Computed values

amorphous Si3N4 with 4.3 NH2 and 4.3 NH per 100 Å² of surface, reaction [C5HF6O2]* + Ru(tmm)(CO)3 → [C5HF6O2]Ru(tmm)(CO)2* + CO (Ru(tmm)(CO)3 = tricarbonyl(trimethylenemethane)ruthenium) at a full inhibitor layer of hexafluoroacetylacetone (enol) (bound by Hhfac + NH2* → C5HO2F6* + NH3; 1.7 per nm²), less one molecule per cell,, 1.16 nm² cell, gas at 10 Pa by transition-state theory on r²SCAN+rVV10 (remark: not checked against measurements; its edge-sharing tetrahedra may be unusually reactive; one patch of a glass that a learned potential made; the slab has a lower form; with estimated vibrations) -> log10 of the site-normalised net rate (s⁻¹) at 150 °C, parallel reactions not considered -15.6, log10 of the site-normalised net rate (s⁻¹) at 250 °C, parallel reactions not considered -12.8, log10 of the site-normalised net rate (s⁻¹) at 350 °C, parallel reactions not considered -10.8
amorphous Al2O3 with 7.2 OH per nm², reaction [C4H9O3P]H* + MoCl5 → [C4H9O3P]MoCl4* + HCl at a full inhibitor layer of butylphosphonic acid (bound by BuPO3H2 + OH* → PC4H10O3* + H2O; 5.4 per nm²), 1.11 nm² cell, gas at 10 Pa by transition-state theory on rev-vdW-DF2//r²SCAN+rVV10 (remark: not checked against measurements; a chelated product may be lower; from a constrained structure, not a true saddle; one patch of a glass that a learned potential made; the reference layer relaxed to a lower form; the slab has a lower form; the true top may be higher; with estimated vibrations) -> log10 of the site-normalised net rate (s⁻¹) at 250 °C, parallel reactions not considered -14.8, log10 of the site-normalised net rate (s⁻¹) at 400 °C, parallel reactions not considered -12.0, log10 of the site-normalised net rate (s⁻¹) at 550 °C, parallel reactions not considered -10.2
amorphous SiO2 with 4.1 OH per nm², reaction O-[C3H9Si]* + WF6 → O-WF5* + [C3H9Si]F at a full inhibitor layer of (dimethylamino)trimethylsilane (bound by SiMe3(NMe2) + H* → SiC3H9* + C2H7N; 2.8 per nm²), 1.45 nm² cell, gas at 10 Pa by transition-state theory on optB88-vdW//r²SCAN+rVV10 (remark: not checked against measurements; one patch of a glass that a learned potential made; the slab has a lower form; with estimated vibrations) -> log10 of the site-normalised net rate (s⁻¹) at 250 °C, parallel reactions not considered -12.9, log10 of the site-normalised net rate (s⁻¹) at 400 °C, parallel reactions not considered -10.3, log10 of the site-normalised net rate (s⁻¹) at 550 °C, parallel reactions not considered -8.6
bare Ru(0001), reaction Ru(chd)(CO)3 → Ru(chd)(CO)2* + CO* (Ru(chd)(CO)3 = tricarbonyl(1,3-cyclohexadiene)ruthenium) at a full inhibitor layer of acetylacetone (enol) (bound by Hacac → C5H7O2* + ½ H2; 2.5 per nm²), 1.57 nm² cell, gas at 10 Pa by transition-state theory on rev-vdW-DF2//r²SCAN+rVV10 (remark: not checked against measurements; from a constrained structure, not a true saddle; the inhibitors move aside, over an unknown barrier; the top may be a constrained point on the way into the layer; with estimated vibrations) -> log10 of the site-normalised net rate (s⁻¹) at 150 °C, parallel reactions not considered -12.3, log10 of the site-normalised net rate (s⁻¹) at 250 °C, parallel reactions not considered -10.3, log10 of the site-normalised net rate (s⁻¹) at 350 °C, parallel reactions not considered -9.0